Calculated properties

Formula; Symmetry; Case; Method; Remark; Result
Mo(cyclo[CCHCHCHCHCH]) adsorbed on Mo/Si-terminated tetragonal MoSi2(110); -; -; rev-vdW-DF2; this method missed its lab check; E_form (ref. Mo(s), CH₄(g), H₂(g)) 6.50 eV
amorphous Si₃N₄ surface with 4.3 NH₂ nm⁻² and 4.3 NH nm⁻²; -; "bis(ethylcyclopentadienyl)ruthenium adsorbed on a full inhibitor layer of butylamine (bound by BuNH2 → C4H11N*; 1.7 per nm²), 1.16 nm² cell"; transition-state theory on optB88-vdW//r2SCAN+rVV10; "not checked against measurements; one patch of a glass that a learned potential made; the reference layer relaxed to a lower form; the slab has a lower form; with estimated vibrations"; "activation energy of non-dissociative desorption at 250 °C (Arrhenius) 1.26 eV; log10[k_des,mol (s⁻¹)] at 150 °C 3.3; log10[k_des,mol (s⁻¹)] at 250 °C 6.1; log10[k_des,mol (s⁻¹)] at 350 °C 8.1"
ordered In₀.₁₂₅Al₀.₈₇₅N; Cm, no. 8; substitutional P impurity at the N site, an ordered alloy, on the 2a site with 4 Al neighbours at a mean 1.94 Å; DFT-HSE06; this charge state isn't settled; "nearest-neighbour P–N distance, charge state +6 1.69 Å; off-centre displacement of the P atom at charge +6 1.57 Å; nearest-neighbour P–N distance, charge state +2 1.84 Å; off-centre displacement of the P atom at charge +2 0.37 Å; nearest-neighbour P–Al distance, charge state +1 2.28 Å; off-centre displacement of the P atom at charge +1 0.06 Å"
cubic Y₂O₃; -; substitutional Ta impurity at the Y site, on the 24d site with 6 O neighbours at a mean 2.28 Å; DFT-r2SCAN; the spin is unsure; "number of unpaired electrons per defect of charge +2 0.0; number of unpaired electrons per defect of charge 0 0.0; number of unpaired electrons per defect of charge -1 1; Ta site-projected magnetic moment inside the PAW augmentation sphere, defect charge -1 0.50 μ_B"
aqueous equilibrium [Sn(H2O)6]⁴⁺ + F⁻ ⇌ [SnF(H2O)5]³⁺ + H2O; -; -; r2SCAN-D4/SMD//B3LYP-D4 with no outer waters; "the same calculation in ωB97M-V/SMD missed its lab check; the method's mean absolute error on like measurements is 8.8 log units"; lg K for complex formation at 25 °C 33.9
two-atom system of uncharged Li and Ca in free space; -; lowest electronic state found, relative to the separate atoms; scalar-relativistic r2SCAN; not checked against measurements; "interaction potential at an internuclear distance of 0.07 Å 7770.7 eV; interaction potential at an internuclear distance of 0.1 Å 4623.2 eV; interaction potential at an internuclear distance of 0.125 Å 3267.9 eV; interaction potential at an internuclear distance of 0.15 Å 2433.9 eV; interaction potential at an internuclear distance of 0.2 Å 1493.3 eV; interaction potential at an internuclear distance of 0.25 Å 984.2 eV"
MgO; -; substitutional Mn impurity at the Mg site, neutral, 5 unpaired electrons; DFT-HSE06; -; "Mn–O interatomic distance (6 closest O neighbours) 2.15 Å; harmonic manganese–oxygen stretch constant for the 6 closest oxygen atoms 2.6 eV/Å²"
α-Al₂O₃; R3̄c, no. 167; substitutional Sb impurity at the Al site, charge +2, no free-carrier scattering, averaged over directions; PBEsol (partly with r2SCAN force constants) + T-matrix and Boltzmann transport; "the same calculation in r2SCAN missed its lab check on dopants that give free carriers; the defect's scattering is probably a little low"; "defect concentration nd that lowers κL by 10% at 300 K 2.4e+19 per cm³; defect concentration nd that lowers κL by 50% at 300 K 4e+20 per cm³"
rutile TiO2 with 2 Ga for Ti and 2 Sb for Ti in 8 formula units; -; lowest arrangement found, stress-free, space group Cmmm, the ideal rutile cell's axes a ≤ b; PBEsol on r2SCAN+rVV10 geometries; this method missed its lab check; "high-frequency dielectric constant along a 5.40; ε^∞_bb 5.40; optical dielectric constant along the c axis 6.53"
clean Cu(111); -; reaction benzotriazole → C6H5N3* (with its ring open), 0.88 nm² cell; rev-vdW-DF2//r2SCAN+rVV10; not checked against measurements; ΔE, separated reactants → adsorbed products -0.32 eV
near-interface V_O in a HfO₂/SiO₂/Si(001) heterostructure; -; 1.6 Å into the amorphous HfO2 from interface 2, the first interface of SiO2 with HfO2, at a site bonded to 3 Hf; DFT-HSE06; "one site in one model; shallow levels aren't counted; the defect moves or rebonds away from this site; a lower structure may be missing"; equilibrium charge state for any Fermi level position in the Si gap 2 e
Ir(C₂H₄)₂(ads) → Ir(C₂H₄)(ads) + C₂H₄(ads) on Ir(211); -; -; harmonic transition-state theory on optB88-vdW//rev-vdW-DF2; the same calculation in rev-vdW-DF2 missed its lab check on barriers; "log10 of the rate constant of the forward reaction in s⁻¹ at 200 °C 11.0; log10 of the rate constant of the forward reaction in s⁻¹ at 300 °C 11.3; log10 of the rate constant of the forward reaction in s⁻¹ at 400 °C 11.5; common logarithm of the rate constant of the back reaction in s⁻¹ per site, at 300 °C and unit coverages 4.3"
gaseous CuCp2; -; name: bis(cyclopentadienyl)copper; binary-encounter-Bethe (BEB) theory on Hartree-Fock orbitals with an ωB97M-V threshold; "not checked against measurements; its ionization threshold is unsure; Hartree-Fock's electronic state may differ from DFT's"; "ionization rate constant Kiz for Maxwellian electrons at Te = 2 eV 1.3e-15 m³/s; ionization rate constant Kiz for Maxwellian electrons at Te = 3 eV 7.7e-15 m³/s; ionization rate constant Kiz for Maxwellian electrons at Te = 5 eV 3.9e-14 m³/s; ionization rate constant Kiz for Maxwellian electrons at Te = 10 eV 1.8e-13 m³/s"
amorphous In2O3; -; "O atom (bonded to 5 In; to 4 In without the defect; 3.62 Å from the defect) at interstitial H (charge -1; as a hydroxyl; nearest metals In at 2.6 Å, In at 2.7 Å, In at 2.8 Å, In at 2.9 Å and In at 2.9 Å)"; HSE06 on r2SCAN geometries; "such values missed their lab check; a learned potential made the glass; it may ionize in a larger cell; metals trap two of the electrons, and in HSE06 such forms are almost never as stable as charge +1; includes a lasting rearrangement of the glass"; C_Q (e²qQ/h) of ¹⁷O 2.49 MHz
amorphous InGaZnO₄ generated with a cooling rate of 270 K/ps; -; "In atom (bonded to 6 O; 3.59 Å from the defect) at an O vacancy (charge +2; the missing O was bonded to 1 In, 1 Ga and 2 Zn; nearest metals Zn at 1.6 Å, In at 2.3 Å, Zn at 2.3 Å, Ga at 2.7 Å and In at 3.4 Å)"; DFT-r2SCAN; "not checked against measurements; a learned potential made the glass; without the cell's charged background, about 0.2 eV higher per unit of positive charge; with the core hole its sign may differ"; "initial-state In 1s core-level binding energy shift relative to the In average in the defect-free film -0.15 eV; In 1s binding energy shift in the initial-state approximation, relative to the same atom without the defect -0.02 eV"
O-vacancy defect near the interface of an amorphous ZrO₂ film on amorphous Al₂O₃; -; 4.2 Å into the amorphous Al2O3 from interface 2, at a site bonded to 3 Al; HISS; "one site in one model; includes a wider rearrangement of the stack; a lower structure may be missing; the same calculation in HSE06 missed its lab check"; effective correlation energy U for defect charge q = +1 -1.93 eV
hydroxylated wurtzite ZnO(0001) (5.6 bridging OH/nm²); -; "band of the bend of OH bonded to three Zn (the higher in wavenumber of 2 such; one mode per cell) at the reacting site after the step O-H* + SiMe3(NMe2) → O-SiMe3* + HNMe2, 1.1 nm² cell"; rev-vdW-DF2; "such values missed their lab check in r2SCAN+rVV10; the slab has an unscreened polarization field; the product may have lower forms"; harmonic normal-mode frequency 598 cm⁻¹
clean Ru(0001); -; "band of the in-plane vibration of H bonded to three Ru (the higher in wavenumber of 2 such; one mode per cell) at the reacting site after the step EtSH → SEt* + H* (EtSH dissociates at a bond to H), 1.0 nm² cell"; r2SCAN+rVV10; "such values missed their lab check in r2SCAN+rVV10; the product may have lower forms"; "harmonic normal-mode frequency 824 cm⁻¹; harmonic frequency of the deuterated isotopologue (D replacing H) 583 cm⁻¹"
Sb on Sn's site beside a vacancy of S in free-standing monolayer 1T-SnS2; -; -; r2SCAN+rVV10; such values missed their lab check; "(−/0) thermodynamic transition level above the valence band edge 1.83 eV; (−/0) thermodynamic transition level below the conduction band edge 0.12 eV; (0/-1) transition level referenced to vacuum -5.29 eV"
m-HfO₂; -; vacancy–Zr defect pair (v_O–Zr_Hf), on the O site with 3 Hf neighbours at a mean 2.08 Å, net spin 0 μB at charge +2 and 1 μB at charge +1; HISS + one-dimensional multiphonon theory with HSE06 coupling; "from an extrapolated curve; other routes probably dominate; such values missed their lab check badly, and real capture can be far faster"; direct multiphonon electron capture cross-section at 300 K, charge state +2 6.4e-18 cm²
clean W(110); -; ordered monolayer of the carboxylic acid C9H18O2 (R-COOH → RCOO* + ½ H2, R = octyl), 4.72 molecules per nm², 1 per cell; optB88-vdW on rev-vdW-DF2 geometries; "this kind of calculation missed its lab check; such changes were mostly too negative; noisy by about 0.05 eV"; work function change upon coating -2.22 eV
α-cristobalite SiO2(101) with 4.9 NH2 per nm²; -; band of the antisymmetric deformation of CH3 bonded to Si (6 modes per cell) at the reacting site after the step N-H* + SiMe3(NMe2) → N-SiMe3* + HNMe2, 1.6 nm² cell; DFT-PBEsol; "not checked against measurements; one of several forms of this termination; the product may have lower forms"; out-of-plane IR intensity per cell 4.6 km/mol
gaseous SeH(OtBu)⁺; -; doublet, cation of: (tert-butoxo)hydridoselenium; ωB97X-D3(BJ); the ion is at best metastable; "net atomic charge of selenium in the Hirshfeld scheme 0.56 e; charge from Hirshfeld population analysis on the lone H bound to the central Se 0.12 e; Hirshfeld (stockholder) charge of the t-butoxy moiety 0.32 e; Hirshfeld spin density on Se 0.64; net Hirshfeld spin population at the lone H ligand of the central Se 0.01; OtBu Hirshfeld spin population 0.35"
an O vacancy with added 2 F near the interface of Al2O3 on Al0.25Ga0.75N(0001); -; 1.1 Å into the amorphous Al2O3 from interface 2, the N face, (000-1), of Al0.25Ga0.75N against Al2O3; DFT-r2SCAN; "one site in one model; the defect moves or rebonds away from this site; not checked against measurements"; "binding energy (positive if bound) relative to 2 separate atoms of interstitial F 5.2 Å into the amorphous Al2O3 (Fermi level at mid-gap of Al0.25Ga0.75N) 2.82 eV; binding energy (positive if bound) relative to 2 separate atoms of interstitial F 5.2 Å into the amorphous Al2O3 (Fermi level at the CBM of Al0.25Ga0.75N) -0.07 eV"